Calculations on an O atom (bonded to 2 In and 1 Zn; 3.22 Å from the defect) at interstitial H (charge -1; as H on metal; nearest metals In at 1.8 Å, Zn at 2.0 Å, Zn at 2.5 Å, Ga at 3.2 Å and Zn at 3.2 Å) in amorphous InGaZnO4 (cooled at 270 K/ps) with LAK on r2SCAN geometries (remark: such values missed their lab check; a learned potential made the glass; usually not the lowest form at this charge; includes a lasting rearrangement of the glass) yield a ¹⁷O quadrupole coupling constant (C_Q) of 4.08 MHz.